Computed values

r²SCAN gives ordered NaBr0.5Cl0.5 (#123) (m/n superlattice, m = 3, n = 3) a mean lattice thermal conductivity at 300 K of 2.100 W/(m K), a lattice thermal conductivity across the c axis at 300 K of 2.539 W/(m K), a lattice thermal conductivity along the c axis at 300 K of 1.222 W/(m K) and a mean lattice thermal conductivity at 300 K with a single isotope of each element of 2.110 W/(m K).

LDA predicts that TiHf3Mo2C3 (P3m1) has a calculated band gap of 0.0 eV.